Calculated properties

compound, symmetry, method, result
Nb1 W1, P4/nmm, DFT (r2SCAN), hyperbolic bandwidth 0.00 eV; interband ε_2 averaged over 800–2500 nm 33
Ca2Ni3CuP4, P-4m2, DFT (r2SCAN), "bare plasma frequency ω_pl 4.02 eV; √⟨v_F²⟩ 5.40 ×10⁵ m/s; ρλ 17.2 ×10⁻¹⁶ Ω m²; ω_p,min 2.93 eV; maximum plasma energy ħω_p 4.46 eV; ρλ product along the best axis 13.8 ×10⁻¹⁶ Ω m²"
Dy5Ni2Sb, I4/mcm, DFT (r2SCAN), lightness (L*) 77; a* coordinate in CIELAB color space 0.00; b* coordinate in CIELAB colour space 7; C*_ab 7
In1 La1 Mo2 O8, P-3m1, r²SCAN+U, indium 5p occupation number per atom 0.4; barycentre of the filled part of the In 5p band referenced to the valence band edge E_v -3.21 eV; molybdenum 4d occupation number per atom 3.4; barycentre of the filled part of the Mo 4d band referenced to the valence band edge E_v -4.26 eV; oxygen 2p occupation number per atom 4.7; barycentre of the filled part of the O 2p band referenced to the valence band edge E_v -2.61 eV
Au1 Ga8 Y2, P4/mmm, DFT (r2SCAN), R(450 nm) 67 %; R(550 nm) 68 %; R(633 nm) 66 %; R(650 nm) 66 %
Cs3 Nb1 O1 S3, R3m, r²SCAN+rVV10, VB1–VB2 splitting 0.17 eV
Ga1 K3 Sb4 Sr3, P6_3mc, r²SCAN+rVV10, barycentre of the filled part of the Sb 5s band referenced to the valence band edge E_v -8.45 eV; antimony 5p occupation number per atom 4.6; barycentre of the filled part of the Sb 5p band referenced to the valence band edge E_v -1.42 eV
SrMg5Ni2, Immm, DFT (r2SCAN), elastic constant C44 16.5 GPa; elastic constant C55 27.7 GPa; elastic constant C66 32.9 GPa
Zr6C4Sb, Cmcm, DFT (r2SCAN), "bare plasma frequency ω_pl 2.52 eV; √⟨v_F²⟩ 4.47 ×10⁵ m/s; ρλ 35.7 ×10⁻¹⁶ Ω m²; ω_p,min 1.63 eV; maximum plasma energy ħω_p 3.00 eV; ρλ product along the best axis 23.7 ×10⁻¹⁶ Ω m²"
Zr6Sn2P, P-62m, DFT (r2SCAN), V_zz at the Sn nucleus 9.64 ×10²¹ V/m²; EFG asymmetry parameter η at the Sn site 0.00; V_zz at the P nucleus -2.18 ×10²¹ V/m²; EFG asymmetry parameter η at the P site 0.00
Cs3 Hg1 Sn4, Pmmn, DFT (r2SCAN), ΔH_f -0.33 eV/atom
Co2FeSnO6, R3, r²SCAN+U, elastic constant C11 333 GPa; elastic constant C12 158 GPa; elastic constant C13 133 GPa; elastic constant C33 290 GPa; elastic constant C44 91.8 GPa; elastic constant C14 5.3 GPa